First-principles data

Formula; System; Theory; Remark; Longitudinal sound speed along c at open circuit [km/s]
wurtzite AlN with In on 16.7% of the cation sites; (0001) film at +2% biaxial strain, one quasi-random Al40In8N48 cell; LDA; not checked against measurements; 9.06
wurtzite-phase Al0.75Sc0.25N in which 4.17% of the anions are replaced by carbon and 4.17% by oxygen; stress-free, one quasi-random Al36Sc12C2N44O2 cell; r2SCAN+rVV10; -; 9.23
wz-AlN with a cation-site In concentration of 16.7%; stress-free, one quasi-random Al40In8N48 cell; LDA; -; 9.46
wz-Al0.67Sc0.33N with a cation-site Lu concentration of 2.08%; stress-free, one quasi-random Al31Sc16LuN48 cell; PBEsol; -; 8.16
wurtzite GaN co-doped with Mg (25% of cation sites) and W (8.33% of cation sites); stress-free, one quasi-random Ga32Mg12W4N48 cell; r²SCAN; not checked against measurements; 7.03
wurtzite AlN with Ga on 83.3% of the cation sites; stress-free, one quasi-random Ga40Al8N48 cell; PBEsol; -; 8.29
wurtzite AlN with In on 8.33% of the cation sites; (0001) film at -3% biaxial strain, one quasi-random Al44In4N48 cell; LDA; not checked against measurements; 10.78
wurtzite Al0.67Sc0.33N co-doped with Zn (8.33% of cation sites) and Si (8.33% of cation sites); stress-free, one quasi-random Al24Sc16Si4Zn4N48 cell; LDA; -; 8.18
wz-Al0.75Sc0.25N with a cation-site Ga concentration of 16.7%; stress-free, one quasi-random Al28Sc12Ga8N48 cell; r²SCAN; -; 8.82
wz-GaN with a cation-site Lu concentration of 41.7%; stress-free, one quasi-random Ga28Lu20N48 cell; LDA; not checked against measurements; 5.28
wurtzite-type ZnO with magnesium on 50% of the cation sites, segregated to every second (0001) plane; stress-free, Zn24Mg24O48 cell; PBEsol; not checked against measurements; 6.87
wz-Al0.75Sc0.25N with a cation-site Y concentration of 16.7%; (0001) film at +1% biaxial strain, one quasi-random Al28Sc12Y8N48 cell; r²SCAN; not checked against measurements; 7.98
wurtzite AlN co-doped with Ga (4.17% of cation sites) and La (4.17% of cation sites); stress-free, one quasi-random Al44Ga2La2N48 cell; LDA; -; 10.09
wurtzite AlN with Ca on 16.7% of the cation sites and Ge on 16.7% of the cation sites; stress-free, one quasi-random Al32Ca8Ge8N48 cell; r2SCAN+rVV10; -; 9.17
wurtzite GaN co-doped with Ca (4.17% of cation sites) and Zr (4.17% of cation sites); stress-free, one quasi-random Ga44Ca2Zr2N48 cell; LDA; not checked against measurements; 7.64
wurtzite Al0.75Sc0.25N with Y on 8.33% of the cation sites; (0001) film at -1% biaxial strain, one quasi-random Al32Sc12Y4N48 cell; PBEsol; not checked against measurements; 8.52
wurtzite Zn0.67Mg0.33O with Ca on 8.33% of the cation sites; stress-free, one quasi-random Zn28Mg16Ca4O48 cell; r2SCAN+rVV10; not checked against measurements; 6.64
wurtzite Al0.67Sc0.33N co-doped with Ca (2.08% of cation sites) and Ti (2.08% of cation sites); stress-free, one quasi-random Al30Sc16TiCaN48 cell; r²SCAN; -; 8.66
wurtzite GaN co-doped with Zn (16.7% of cation sites) and Hf (16.7% of cation sites); stress-free, one quasi-random Ga32Zn8Hf8N48 cell; PBEsol; not checked against measurements; 6.31
wurtzite AlN with Zn on 25% of the cation sites and Ge on 25% of the cation sites; stress-free, one quasi-random Al24Zn12Ge12N48 cell; LDA; -; 9.00
wurtzite GaN co-doped with Zn (25% of cation sites) and Hf (25% of cation sites); stress-free, one quasi-random Ga24Zn12Hf12N48 cell; r²SCAN; not checked against measurements; 5.78
wurtzite GaN with Sb on 8.33% of the cation sites; stress-free, one quasi-random Ga44Sb4N48 cell; r2SCAN+rVV10; not checked against measurements; 7.55
wz-GaN with a cation-site Sc concentration of 33.3%; (0001) film at +1% biaxial strain, one quasi-random Ga32Sc16N48 cell; r2SCAN+rVV10; not checked against measurements; 6.96
wurtzite ZnO with Mg on 66.7% of the cation sites; (0001) film at -3% biaxial strain, one quasi-random Mg32Zn16O48 cell; r²SCAN; not checked against measurements; 8.16